Calculated properties

| formula | system | method | remark | mean reaction energy per molecule [eV] |
|---|---|---|---|---|
| distorted cubic TaN(100), bare | full inhibitor layer of bis(dimethylamino)dimethylsilane (bound by SiMe2(NMe2)2 → SiC4H12N* + C2H6N*), 1.54 nm² supercell, coverage of 1.3 molecules/nm² | rev-vdW-DF2//r²SCAN+rVV10 | r2SCAN+rVV10 missed its lab check on layers' densities and losses; its electronic state is in doubt | -2.13 |
| Mo (110), bare | full inhibitor layer of pinacolborane (bound by HBpin → BC6H12O2* + ½ H2), 1.54 nm² supercell, coverage of 2.6 molecules/nm² | r²SCAN+rVV10 | this method missed its lab check on layers' densities and losses | -1.66 |
| Si0.5Ge0.5(100):OH,H with OH on Si and H on Ge in each dimer, alternating sides along the row | full inhibitor layer of aniline (bound by aniline → C6H6N* + H*, opening a bond of the surface), 1.22 nm² supercell, coverage of 3.3 molecules/nm² | ωB97M-V//r²SCAN+rVV10 | r2SCAN+rVV10 missed its lab check on layers' densities and losses; this layer may not form | -0.81 |
| Cu (111), bare | full inhibitor layer of CF3C2H4SH (bound by CF3C2H4SH → C3H4SF3* + ½ H2), 1.48 nm² supercell, coverage of 6.1 molecules/nm² | r²SCAN+rVV10 | this method missed its lab check on layers' densities and losses | -1.46 |
| amorphous HfO2 with 6.7 OH per nm² | full inhibitor layer of dichlorodimethylsilane (bound by SiMe2Cl2 + H* → SiC2H6Cl* + HCl), 1.19 nm² cell, 3.3 molecules per nm² | optB88-vdW//r²SCAN+rVV10 | r2SCAN+rVV10 missed its lab check on layers' densities and losses; one patch of a glass that a learned potential made | -0.45 |
| native cobalt oxide, modelled as wurtzite CoO(0001) with 5.7 bridging OH/nm² | full inhibitor layer of bis(dimethylamino)dimethylsilane (bound by SiMe2(NMe2)2 + H* → SiC4H12N* + C2H7N), 1.40 nm² supercell, coverage of 2.8 molecules/nm² | optB88-vdW//r²SCAN+rVV10 | r2SCAN+rVV10 missed its lab check on layers' densities and losses; this form may be reached only by further steps; this method nearly closes the oxide's gap | -1.15 |
| Ru (0001), bare | full inhibitor layer of (tert-butyl)(dimethylamino)dimethylsilane (bound by SiMe2(tBu)(NMe2) → SiC8H20N* + ½ H2), 1.57 nm² supercell, coverage of 1.9 molecules/nm² | RPBE//r²SCAN+rVV10 | r2SCAN+rVV10 missed its lab check on layers' densities and losses | 1.24 |
| Ta (110), bare | full inhibitor layer of butanethiol (bound by BuSH → C4H9S* + ½ H2), 1.23 nm² supercell, coverage of 5.7 molecules/nm² | r²SCAN+rVV10 | this method missed its lab check on layers' densities and losses | -3.02 |